Simulation summary

We ran DFT (r2SCAN) on a nitrogen–niobium defect pair (N<sub>Se</sub>–Nb<sub>W</sub>) in 2H-WSe<sub>2</sub> (2H phase, at the experimental lattice parameters, q = 0) (remark: such values missed their lab check, which had only other elements) and found that its initial-state Se 3d BE shift vs. the perfect crystal (avg. of 2 atoms, 4.2 Å from defect center) is -0.06 eV and its initial-state W 4f core-level binding energy shift relative to the pristine crystal for an atom 4.2 Å from the defect center is -0.03 eV.

We ran DFT (r2SCAN) on a vacancy of Se next to interstitial H in zinc-blende ZnSe (space group F-43m) (charge -1) (remark: such values missed their lab check, which had only other elements) and found that its initial-state Se 3d BE shift vs. the perfect crystal (avg. of 4 atoms, 4.5 Å from defect center) is -0.52 eV.